Computed values

With r²SCAN, we obtain for Cu$_{6}$TiMoSe$_{8}$ [P$\bar{4}$2m, #111] an energy of formation of -0.54 eV per atom.